Simulation summary

| Compound | Space group | Functional | Result | observed |
|---|---|---|---|---|
| MnFePt2Ni4 | C222, orthorhombic | r2SCAN | D_calc 12.27 g/cm^3; avg. NN distance r_NN 2.586 angstrom; cell parameter a 5.208 angstrom; b lattice parameter 7.333 angstrom; cell length c 5.213 angstrom; average bond length from Fe to its 12 closest atoms 2.596 angstrom | - |
| CaMg3AsSe2Cl | Immm, orthorhombic | HSE06 | D_calc 3.543 g/cm^3; avg. NN distance r_NN 2.657 angstrom; cell parameter a 5.404 angstrom; b lattice parameter 5.657 angstrom; cell length c 11.69 angstrom; average bond length from Ca to its 6 closest atoms 2.848 angstrom | - |
| MgCdSeS | Pmm2, orthorhombic | r2SCAN | D_calc 5.027 g/cm^3; avg. NN distance r_NN 2.694 angstrom; cell parameter a 3.869 angstrom; b lattice parameter 5.453 angstrom; cell length c 7.758 angstrom; average bond length from S to its 6 closest atoms 2.736 angstrom | - |
| In4AlPAs4 | I-4m2, tetragonal | r2SCAN | D_calc 5.079 g/cm^3; avg. NN distance r_NN 2.569 angstrom; cell parameter a 4.227 angstrom; cell length c 29.89 angstrom; average distance from the As site to its 4 nearest neighbors 2.595 angstrom | - |
| LaPtAl3 | I4mm, tetragonal | r2SCAN | D_calc 6.750 g/cm^3; avg. NN distance r_NN 2.630 angstrom; cell parameter a 4.362 angstrom; cell length c 10.73 angstrom; average distance from the La site to its 16 nearest neighbors 3.395 angstrom | - |
| KLi2Sb | Amm2 | PBEsol | D_calc 2.494 g/cm^3; avg. NN distance r_NN 2.790 angstrom; cell length c 8.155 angstrom | - |
| Fe4Al3GaGe4 | I4mm, tetragonal | r2SCAN | D_calc 6.521 g/cm^3; avg. NN distance r_NN 2.439 angstrom; cell parameter a 5.577 angstrom; cell length c 10.88 angstrom; average bond length from Al to its 10 closest atoms 2.645 angstrom; average bond length from Ga to its 10 closest atoms 2.660 angstrom | - |
| iridium | R-3m, rhombohedral | r2SCAN | D_calc 22.26 g/cm^3; avg. NN distance r_NN 2.712 angstrom; cell parameter a 2.727 angstrom; cell length c 20.03 angstrom; smallest separation between any iridium atom and another atom 2.712 angstrom | Ir (fcc, Fm-3m): density = 22.5 g/cm³ (293 K) |
| MgMn2O3 | C2/m, monoclinic | PBEsol | D_calc 4.998 g/cm^3; avg. NN distance r_NN 2.130 angstrom; cell parameter a 5.221 angstrom; b lattice parameter 9.300 angstrom; cell length c 3.018 angstrom; lattice parameter β (conventional cell) 124.3 ° | - |
| dititanium trisulfide | R-3m, rhombohedral | r²SCAN+rVV10 | D_calc 3.591 g/cm^3; avg. NN distance r_NN 2.426 angstrom; cell parameter a 3.463 angstrom; cell length c 25.63 angstrom; average distance from the Ti site to its 6 nearest neighbors 2.443 angstrom | Ti2S3 (phase not stated): density = 3.67 g/cm³ |
| Li3BiSe3S | Cm | HSE06 | D_calc 4.139 g/cm^3; avg. NN distance r_NN 2.465 angstrom; cell parameter a 8.352 angstrom; b lattice parameter 8.383 angstrom; cell length c 7.060 angstrom; lattice parameter β (conventional cell) 125.9 ° | - |
| InZrTe | P4/nmm, tetragonal | r2SCAN | D_calc 6.112 g/cm^3; avg. NN distance r_NN 3.089 angstrom; cell parameter a 4.370 angstrom; cell length c 9.492 angstrom; average distance from the In site to its 5 nearest neighbors 3.378 angstrom | - |
| Mg2CrSO8 | Amm2 | r2SCAN | D_calc 3.138 g/cm^3; avg. NN distance r_NN 1.637 angstrom; cell parameter a 6.389 angstrom; b lattice parameter 5.347 angstrom; cell length c 8.076 angstrom; average bond length from Cr to its 4 closest atoms 1.650 angstrom | - |
| Na3BiSe4 | I-42m, tetragonal | r2SCAN | D_calc 3.646 g/cm^3; avg. NN distance r_NN 2.703 angstrom; cell parameter a 6.733 angstrom; cell length c 11.93 angstrom; average distance from the Bi site to its 4 nearest neighbors 2.591 angstrom | - |
| In6AsP2Sb3 | C2/m, monoclinic | PBEsol | D_calc 6.816 g/cm^3; avg. NN distance r_NN 2.809 angstrom; cell parameter a 6.897 angstrom; b lattice parameter 11.94 angstrom; cell length c 7.413 angstrom; lattice parameter β (conventional cell) 108.0 ° | - |
| B3GaN4 | P3m1, trigonal | r2SCAN | D_calc 4.575 g/cm^3; avg. NN distance r_NN 1.583 angstrom; cell parameter a 2.707 angstrom; cell length c 9.049 angstrom; avg. 1NN shell distance (N site) 1.623 angstrom | - |
| La2SeSCl2 | Pmn2_1, orthorhombic | r2SCAN | D_calc 5.142 g/cm^3; avg. NN distance r_NN 2.945 angstrom; cell parameter a 4.326 angstrom; b lattice parameter 7.554 angstrom; cell length c 9.085 angstrom; average bond length from Se to its 5 closest atoms 3.163 angstrom | - |
| Cd2SrWO6 | C2/m | r2SCAN | D_calc 7.112 g/cm^3; avg. NN distance r_NN 2.019 angstrom; cell parameter a 9.961 angstrom; b lattice parameter 5.908 angstrom; cell length c 5.640 angstrom; lattice parameter β (conventional cell) 123.6 ° | - |
| InAlB2Sb2P2 | Pmm2, orthorhombic | r2SCAN | D_calc 4.869 g/cm^3; avg. NN distance r_NN 2.194 angstrom; cell parameter a 3.306 angstrom; b lattice parameter 8.215 angstrom; cell length c 5.888 angstrom; average bond length from P to its 2 closest atoms 1.973 angstrom | - |
| Hf2Ti2Al3 | P6/mmm | r2SCAN | D_calc 7.101 g/cm^3; avg. NN distance r_NN 2.705 angstrom; cell parameter a 5.234 angstrom; cell length c 5.260 angstrom; average distance from the Ti site to its 15 nearest neighbors 3.127 angstrom | - |
| YTiZr | P3m1, trigonal | PBEsol | D_calc 5.573 g/cm^3; avg. NN distance r_NN 3.019 angstrom; cell parameter a 3.179 angstrom; cell length c 7.762 angstrom; average distance from the Ti site to its 12 nearest neighbors 3.122 angstrom | - |
| IrRhZnSi | F-43m, cubic | r2SCAN | D_calc 12.46 g/cm^3; avg. NN distance r_NN 2.562 angstrom; cell parameter a 5.917 angstrom; average distance from the Si site to its 8 nearest neighbors 2.562 angstrom | - |
| TiNbCu4Al2 | Pmm2 | r2SCAN | D_calc 6.706 g/cm^3; avg. NN distance r_NN 2.636 angstrom; cell parameter a 3.750 angstrom; b lattice parameter 3.811 angstrom; cell length c 7.778 angstrom; average distance from the Cu site to its 12 nearest neighbors 2.683 angstrom | - |
| YScAs2 | R-3m, rhombohedral | r2SCAN | D_calc 5.207 g/cm^3; avg. NN distance r_NN 2.801 angstrom; cell parameter a 4.003 angstrom; cell length c 19.56 angstrom; average distance from the As site to its 6 nearest neighbors 2.829 angstrom | - |